Simulation summary

Crystal, Space group, Case, Method, Remark, Result
tetragonal CdZnIn4O8, "I-4m2, No. 119", "N on the O site (next to 3 In and 1 Zn), 1 of 16 replaced", r²SCAN, -, net μ_spin per cell 0.999 μ_B
rhombohedral alumina, "R3m, No. 160", "Pb on the Al site (6-fold site), 1 of 14 replaced", WC, -, net μ_spin per cell 0.926 μ_B; maximum local spin moment 0.242 μ_B
orthorhombic Ga3AlN2P2, "Cmm2, No. 35", "Zn on the Ga site (site 2 of 2), dopant: Zn, 16.7%", PBE+D3, doubtful, net μ_spin per cell 0.307 μ_B; maximum local spin moment 0.054 μ_B
trigonal ordered Mg0.125Zn0.875O, "P3m1, No. 156", "P on the O site (site 7 of 8), 1 of 24 replaced", GGA-PBE, -, net μ_spin per cell 0.998 μ_B; maximum local spin moment 0.257 μ_B
trigonal Ba2SrHfTi2O9, "P3m1, No. 156", "neutral interstitial Sr, 30-atom supercell", WC, -, net μ_spin per cell 0.004 μ_B; maximum local spin moment 0.002 μ_B
monoclinic calcium metavanadate, "C2/m, No. 12", "neutral interstitial Ca, 27-atom supercell", GGA-PBE, -, net μ_spin per cell 2 μ_B; maximum local spin moment 0.350 μ_B
trigonal ordered In0.5Ga0.5N, "P3m1, No. 156", "Hg on the In site, 1 of 9 replaced", SCAN, -, net μ_spin per cell 1 μ_B; maximum local spin moment 0.174 μ_B
monoclinic ordered Ge0.375Si0.625, "C2/c, No. 15", "neutral Ge vacancy defect (next to 1 Ge and 3 Si), 32-atom supercell", GGA-PBE, doubtful, net μ_spin per cell 0.224 μ_B; maximum local spin moment 0.049 μ_B
orthorhombic ordered Sn0.75Ge0.25O2, "Cmmm, No. 65", "neutral Sn vacancy defect (site 2 of 2), 24-atom supercell", AM05, -, net μ_spin per cell 3.998 μ_B; maximum local spin moment 0.561 μ_B
InAl5N6, P3m1, "C substituting for N (site 4 of 6), 5.56% C", PW91, "doubtful: the moment doesn't fit the electron count, so bands are partly filled on this k-mesh", net μ_spin per cell 0.736 μ_B; maximum local spin moment 0.127 μ_B
trigonal WMoSe2S2, "P3m1, No. 156", "Bi on the Se site (next to 3 W), 1 of 8 replaced", GGA-PBEsol, "doubtful: the moment doesn't fit the electron count, so bands are partly filled on this k-mesh", net μ_spin per cell 0.588 μ_B; maximum local spin moment 0.059 μ_B
triclinic Al3P2As, "P1, No. 1", "neutral interstitial Al, 24-atom supercell", GGA-PBEsol, doubtful, net μ_spin per cell 0.025 μ_B; maximum local spin moment 0.002 μ_B